DFT results

With HSE12s, we obtain for a (100) slab of LaAg2Zn2 (space group I4/mmm) (4.3 Å thick layer) a theoretical E_gap of 0.00 eV.

Calculations on SrCa4Au2 (space group P21/m) with HSE12s+SOC yield a theoretical E_gap of 0.00 eV.

With GLLB-SC, we obtain for ScSb3Se4TeS (space group Pm) a theoretical E_gap of 0.73 eV.

With r2SCAN meta-GGA, we obtain for a thin film exposing the (11-20) face of Ru2Co2NiAl5 (film thickness ~8 Å, plane indexed on the ordered lattice) a theoretical E_gap of 0.00 eV.

With r²SCAN+rVV10, we obtain for the (100) surface of InAl2As3 (space group Pmn21) (12.3 Å film) a theoretical E_gap of 1.43 eV.

With MS-PBEl, we obtain for a (101) slab of CaRuP (space group P4/nmm) (10.4 Å thick layer) a theoretical E_gap of 0.00 eV.

With HSE06 hybrid DFT, we obtain for CaHfO3 (space group R-3) a theoretical E_gap of 6.67 eV.

Calculations on Mn3Zn2Ga2 (space group C2/m) with DFT (PBEsol) yield a theoretical E_gap of 0.00 eV.

With HSE06 hybrid DFT, we obtain for a (100) slab of GaAl2P2Sb (space group I-4m2) (10.0 Å thick layer) a theoretical E_gap of 1.00 eV.

Calculations on the (100) surface of Rb2PdSSe (space group Cmc21) (7.4 Å film) with HISS yield a theoretical E_gap of 1.58 eV.

With r²SCAN+D3(BJ)-ATM, we obtain for a (110) slab of RbAlO2 (rubidium aluminate) (space group I-42d) (4.0 Å thick layer) a theoretical E_gap of 3.07 eV.

With HSE06 hybrid DFT, we obtain for Rb4GaI5 (space group I4) a theoretical E_gap of 4.11 eV.

In experiments on bulk LaSb (NaCl type, Fm-3m), the band gap is 0 eV (a metal, no gap). Calculations on a (110) slab of LaSb (lanthanum monoantimonide) (space group P4/mmm) (17.5 Å thick layer) with r²SCAN+rVV10 yield a theoretical E_gap of 0.00 eV.

With DFT (PBEsol), we obtain for Sc4BiTeSe2 (space group I-4m2) a theoretical E_gap of 0.00 eV.

With r2SCAN meta-GGA, we obtain for a (110) slab of MgHf2S4 (space group C2/m) (10.2 Å thick layer) a theoretical E_gap of 0.00 eV.

Calculations on a (100) slab of Fe7Ir (space group I4/mmm) (10.1 Å thick layer) with HSE06 hybrid DFT yield a theoretical E_gap of 0.00 eV.

Calculations on a (001) slab of Sr2ZnO3 (space group C2/c) (17.7 Å thick layer) with TASK (remark: doubtful) yield a theoretical E_gap of 3.96 eV.

With r2SCAN meta-GGA, we obtain for a (11-20) slab of Co2Pd2Ni3 (space group R3m) (5.1 Å thick layer) a theoretical E_gap of 0.00 eV.

Calculations on a (001) slab of CrPd4 (space group I4/m) (3.9 Å thick layer) with HSE06 hybrid DFT (remark: not the ground state) yield a theoretical E_gap of 0.00 eV.

With r²SCAN+SOC, we obtain for Ti2NbIn (space group P4/mmm) a theoretical E_gap of 0.00 eV.

With HSE06 hybrid DFT, we obtain for La6Ni4N6Sb3P (space group Amm2) a theoretical E_gap of 0.00 eV.

In the lab, bulk YVO4 (I41/amd) shows a band gap of 3.7 eV (phosphor host, Eu activated). Calculations on the (101) surface of scheelite-type YVO4 (space group I41/a) (9.1 Å film) with AM05 yield a theoretical E_gap of 3.16 eV.

With N12-SX, we obtain for a (010) slab of Ag2Zn2TeO6 (space group C2/m) (9.2 Å thick layer) a theoretical E_gap of 2.31 eV.

Calculations on Sc3Co2Pd (space group P4/mmm) with HSE06 hybrid DFT yield a theoretical E_gap of 0.00 eV.